Simulation summary

lithium thallium zinc selenide LiTlZnSe2 (space group C2/m, monoclinic) by SG4 => electron band mass 0.28 m0
ordered InP0.5Sb0.5 (space group P3m1, trigonal), sulfur incorporated on the phosphorus sublattice (S_P), substitution level 1/9 by r²SCAN => density of states N(E) averaged over approximately E_F ± 0.4 eV 0.128 states/eV per atom
Hf5AlSn2 intermetallic (space group C2/c, monoclinic), neutral aluminum vacancy (V_Al), 32-atom simulation cell by HSE => density of states N(E) averaged over approximately E_F ± 0.4 eV 0.697 states/eV per atom
super-Cmcm indium antimonide, hafnium incorporated on the indium sublattice (Hf_In) (site 1 of 2), substitution level 1/12 by WC (remark: doubtful: it includes the strain energy of another functional's geometry) => substitutional energy -0.06 eV
francium magnesium hydride Fr2MgH4 (space group I4/mmm, tetragonal), neutral hydrogen self-interstitial (H_i), 35-atom simulation cell by BLYP => net μ_spin per cell 1 μ_B
ordered Zr0.5Ti0.5As (space group P63mc, hexagonal), manganese incorporated on the titanium sublattice (Mn_Ti), substitution level 1/8 by r²SCAN => density of states N(E) averaged over approximately E_F ± 0.4 eV 0.459 states/eV per atom, spin polarization near E_F 3.61 %, net μ_spin per cell 4.306 μ_B, max. atomic spin moment m_s 4.078 μ_B
Au2PdCu3 intermetallic (space group P4/mmm, tetragonal) by DFT-LDA => density of states N(E) averaged over approximately E_F ± 0.4 eV 0.305 states/eV per atom
barium lanthanum aluminum germanide BaLaAl2Ge2 (space group P-3m1, trigonal), neutral lanthanum vacancy (V_La), 54-atom simulation cell by r²SCAN => avg. 1NN radial relaxation around the defect (+ outward, − inward) -0.087 angstrom, maximum host-atom displacement Δr_max 0.289 angstrom
Ir5In3 intermetallic (space group Cmmm, orthorhombic), neutral iridium vacancy (V_Ir) (site 2 of 3), 32-atom simulation cell by r²SCAN => density of states N(E) averaged over approximately E_F ± 0.4 eV 0.807 states/eV per atom
Fe4Co5 intermetallic (space group I4/mmm, tetragonal) by GGA-PBEsol => formation energy from the elements 0.01 eV/atom
Ba3Cu6SiGe2 (space group C2/m, monoclinic) by r²SCAN => atomic volume 21.8 A^3/atom
LuAlH5F (space group I4mm, tetragonal) by r²SCAN (remark: doubtful: the cell and its end members may not have kept one structure) => mixing energy relative to LuAlF6 and LuAlH6 in the Fm-3m structure 4.215 meV atom⁻¹